DFT results

* IrBaCsH6 (space group F-43m): MACE-MPA-0 (machine-learned potential) (remark: without LO-TO splitting) highest optical phonon frequency at Γ 1953 cm-1
* Zn6CaSr5 (space group Cmmm), (010) surface plane, slab thickness = 8.0 Å: GGA-PBEsol surface energy γ 0.64 J/m2
* VTiTa3C5 (space group R3m), zirconium on the tantalum site (Zr_Ta) (site 3 of 3), 1-in-12 replacement: HSE03 (remark: doubtful: the cells may differ in a second way, such as a distortion that only some of them made, so their differences needn't come from the stated change) average DOS within approximately ±0.4 eV of the Fermi level 0.255 states/eV per atom
* In3Au2 (space group P6_3/mmc): PET-OMAD-S (machine-learned potential) modulus of rigidity (Hill average) 14.37 GPa, Young's modulus E in the Hill approximation 40.40 GPa, single-crystal elastic constant C11 81.43 GPa, single-crystal elastic constant C12 67.02 GPa, single-crystal elastic constant C13 58.93 GPa, single-crystal elastic constant C33 116.2 GPa